Simulation summary

rock-salt GaTe (space group Fm-3m) | PET-MAD-S 1.6 (machine-learned potential) (remark: doubtful: it includes the strain energy of another functional's geometry) | enthalpy of formation -0.2 eV/atom [expt.: GaTe (C2/m): formation enthalpy -0.40835 eV/atom (298 K, calorimetry)]
NiRu2Al3 (space group P-3m1) | PBE | ρλ along the c-axis 17.00 10⁻¹⁶ Ω m²
monoclinic Na6O8SnW (space group P2) | AM05 (remark: doubtful) | harmonic mean of the directional hole effective masses 2.697 m0
rhombohedral C (space group R-3m), -0.5% uniaxial strain along [11-20] | LDA | strain energy per atom 0.695 meV/atom | σ_uniaxial (tensile > 0) -5.207 GPa
tetragonal CdKSb (space group P4/nmm), +0.75% uniaxial strain along [110] | AM05 | theoretical energy band gap 0.0 eV
tetragonal CoO4Pb2Zn (space group P4/mmm) | PBEsol | V/N 15 Å^3/atom
orthorhombic ordered Mg0.5Cd0.5S0.5Se0.5 (space group Pmm2) | PBE | theoretical direct band gap 1.567 eV
Rb2SnF6 (space group P-3m1) | HSE06 | theoretical energy band gap 7.5 eV